DFT results

Within r2SCAN+rVV10, rhombohedral CdAlBiTe(11-20) surface (R3m) is found to have an electron affinity χ from a semilocal functional of 4.39 eV and a semilocal ionization energy of 4.83 eV.
orthorhombic Zn2AlO2N(100) surface (Cmc2_1) was studied in r2SCAN+rVV10, where its electron affinity χ from a semilocal functional equals 3.67 eV and its semilocal ionization energy equals 5.94 eV.
Within r2SCAN+rVV10, the (100) surface of tetragonal zircon BiVO4 (I41/amd) is found to have an electron affinity χ from a semilocal functional of 4.80 eV and a semilocal ionization energy of 7.61 eV.
Within r2SCAN+rVV10, rhombohedral CsAsF6(11-20) surface (R-3) is found to have an electron affinity χ from a semilocal functional of 3.10 eV and a semilocal ionization energy of 9.88 eV.
Within r2SCAN+rVV10, the (110) surface of Bi4Si3O12 (I-43d) is found to have an electron affinity χ from a semilocal functional of 2.12 eV and a semilocal ionization energy of 6.67 eV.
Within r2SCAN, tetragonal Rb2AgLuF6(001) surface (I4/m) (remark: about 1.6 eV more on a face of like energy) is found to have an electron affinity χ from a semilocal functional of 1.03 eV and a semilocal ionization energy of 4.49 eV.
Within r2SCAN+rVV10, the (110) surface of Ga2GeTe (I-42d) is found to have an electron affinity χ from a semilocal functional of 3.85 eV and a semilocal ionization energy of 4.76 eV.
The (001) surface of CuNb3O8 (P21/c) was studied in r2SCAN+rVV10, where its electron affinity χ from a semilocal functional equals 5.77 eV and its semilocal ionization energy equals 6.61 eV.
Within r2SCAN+rVV10, the (210) surface of Cd4MnSeS4 (I-4) is found to have an electron affinity χ from a semilocal functional of 4.59 eV and a semilocal ionization energy of 5.72 eV.
orthorhombic Ti3Sn2O10(010) surface (Cmm2) was studied in r2SCAN+rVV10, where its electron affinity χ from a semilocal functional equals 5.24 eV and its semilocal ionization energy equals 7.44 eV.
The (010) surface of SrBiO2Cl (Cmcm) was studied in r2SCAN+rVV10, where its electron affinity χ from a semilocal functional equals 2.35 eV and its semilocal ionization energy equals 6.19 eV.
tetragonal Hf2GeSiO8(001) surface (I-4) was studied in r2SCAN, where its electron affinity χ from a semilocal functional equals 2.81 eV and its semilocal ionization energy equals 8.04 eV.
rhombohedral BiSbTe3(0001) surface (R3m) was studied in r2SCAN+rVV10, where its electron affinity χ from a semilocal functional equals 4.19 eV and its semilocal ionization energy equals 4.48 eV.
zinc-blende BeS(110) surface (F-43m) was studied in r2SCAN, where its electron affinity χ from a semilocal functional equals 3.11 eV and its semilocal ionization energy equals 6.71 eV.
triclinic BiZrO4(01-1) surface (P-1) was studied in r2SCAN, where its electron affinity χ from a semilocal functional equals 4.69 eV and its semilocal ionization energy equals 6.16 eV.
orthorhombic CaMnO3(100) surface (Pnma) was studied in r2SCAN, where its electron affinity χ from a semilocal functional equals 5.27 eV and its semilocal ionization energy equals 6.65 eV.